Calculated properties

crystal; space group; case; theory; remark; result
gaseous MnCp(CO)2(NH3)⁺; -; doublet, cation of: amminedicarbonyl(cyclopentadienyl)manganese; ωB97X-D3(BJ); -; "smallest manganese–carbon internuclear separation (central atom to ligand) 1.883 angstrom; largest Mn–C separation between centre and ligand 2.170 angstrom; distance between Mn and N 2.072 angstrom; C–Mn–C interatomic angle 87 degrees; C–Mn–Cg angle (Cg = Cp ring centroid) 122 degrees; angle subtended at Mn by C and N 95 degrees"
InP; F4̄3m; ordered alloy formed by replacing 1 out of every 8 P atoms with Si, neutral In8P7Si cell of symmetry F-43m, in tension along [111], other stresses relaxed; DFT-r2SCAN; -; "In-P bond length (most elongated bond of this type) under a tensile strain of 12.5% 2.812 angstrom; In-P bond length (most elongated bond of this type) under a tensile strain of 15% 2.903 angstrom; In-P bond length (most elongated bond of this type) under a tensile strain of 17.5% 3.045 angstrom; In-P bond length (most elongated bond of this type) under a tensile strain of 18.8% 3.116 angstrom; In-P bond length (most elongated bond of this type) under a tensile strain of 20% 3.412 angstrom"
the aqueous oxidation of the Si-C bond of Si(OH)F2-CH3 (a cluster model of a low-k organosilicate) by H2O2 with F⁻; -; 3 further explicit waters, etchant at 1 mol/L, its parts already together, multistep oxidation; DLPNO-CCSD(T)/CBS//B3LYP-D4 plus ωB97M-V/SMD solvation; this method missed its lab check; "ΔG of the reactant complex vs. separated reactants (25 °C) 11.3 kJ/mol; free energy of TS1 (Si–O formation with H transfer) relative to the isolated reactants at 25 °C 40.9 kJ/mol; ΔG(separated reactants → intermediate adduct) at 25 °C 32.3 kJ/mol; free energy of the second transition state with respect to the isolated reactants, C–O bond making, Si–C bond breaking, O–O bond breaking and H transfer, 25 °C 120.5 kJ/mol; ΔG(separated reactants → product complex) at 25 °C -345.7 kJ/mol"
the gas-phase abstraction NiCl2 + GeH3 → NiCl + GeH3Cl; -; -; ωB97X-D3(BJ); -; "entropy of reaction at 298 K and 1 bar -7.8 J/(mol K); vibrational zero-point term in Δ_rH 8.0 kJ/mol"
I-terminated Ge(100)-(2×1), one I per dimer atom; -; etch step (*Ge)2(*GeI)GeI + H(g) → Ge-H-Ge, with the radical bridging the two atoms whose bond has parted (H• breaking the Ge-Ge dimer bond), 1.28 nm² cell; HSE06-D3(BJ)//r2SCAN+rVV10; "not checked against measurements; its electronic state is in doubt"; reaction energy referenced to the separated reactants -0.85 eV
freestanding (011)-oriented HfO₂ thin film 8 cation layers thick, cut from the ferroelectric orthorhombic Pca2_1 phase; -; polar axis c, with 3 × (O replaced by NH) on each face per 37 Å² cell; r2SCAN+rVV10; "not checked against measurements; includes the effect of the field from its faces' net charge; it may have no barrier to the lower form; only metastable"; energy relative to the most stable structure found for this film 5 meV per cation
clean β-Si₃N₄(0001) surface; -; "C atom (in C8H19N2Si; bonded to 3 H and C; one of 6 alike) of reacted SiH2(NHtBu)2 (split into C8H19N2Si (on N and Si), H (on Si) and 2 × H (on N)), coverage 0.67 per nm²"; r2SCAN on r2SCAN+rVV10 geometries; "the surface is metastable, as it has a lower form; other products may be lower"; "net Bader charge of the carbon atom in the ground state -0.04 e; Bader atomic charge q(C) in the core-hole final state, hole charge counted -1.11 e; ΔN_Bader of the adsorbate (core-hole state minus ground state, overestimates charge transfer) 0.15; range (max − min) of C 1s shifts over like atoms in the initial-state approximation 0.34 eV"
bare non-crystalline Al₂O₃; -; "surface O atom (bonded to H and 2 Al; level with the adsorbate-free surface's top heavy atom) beside reacted HBr (split into Br (on Al) and H (on O)), coverage 0.90 per nm²"; r2SCAN+rVV10; "one small patch, and a learned potential made the glass; other products may be lower"; "bonded O–H distance 0.96 angstrom; shortest O-Al bond distance 1.82 angstrom; maximum bond distance r_max(O–Al) 1.90 angstrom"
reaction of SiBr₂F₂ with HF to form SiBrF₃ and HBr in the gas phase; -; -; PBE0-D3(BJ)//ωB97X-D3(BJ); -; enthalpy change of the reaction at 298 K -55.0 kJ/mol
CH3CH2O adsorbed on Mo(110) precovered with 5.3 I per nm²; -; 1.12 nm² cell; rev-vdW-DF2; the layer rearranges into a higher form than its reference, and a lower one may exist; "Bader charge on the adsorbate (net) -0.63 e; ΔΦ_ads -0.31 eV; highest adsorbate normal-mode frequency (harmonic approximation) 3036 1/cm"
zinc-blende SiGe; F-43m; Zn on Si's site, an ordered alloy, charge 0, spin 1, about C3v symmetry, nucleus: Ge with 1 Zn at 2.37 Å and 3 Si at 2.39 Å, 3.99 Å from the atom with the most spin; PBEsol on HSE06 geometries; "probably depends on the cell's size; rough, as it's sensitive to the k-mesh; the isotropic part lacks core polarization"; "isotropic hyperfine coupling A_iso of the ⁷³Ge nucleus 1.85 MHz; ⁷³Ge dipolar hyperfine constant T (A∥ = a_iso + 2T) 0.31 MHz"
amorphous In-Zn oxide (In:Zn = 1:3); -; "In atom (with a share of the trapped electrons; neighbours O at 2.16, 2.23, 2.25, 2.37 and 2.56 Å; nearest metal Zn at 2.91 Å; 3.02 Å from the defect) at interstitial H (charge -1; as a hydroxyl; nearest metals In at 2.4 Å, In at 2.5 Å, Zn at 2.6 Å, Zn at 2.8 Å and In at 3.0 Å)"; DFT-r2SCAN; "a learned potential made the glass; it may ionize in a larger cell; metals trap two of the electrons, and in HSE06 such forms are almost never as stable as charge +1"; number of s electrons gained within the atom's sphere on introducing the defect 0.09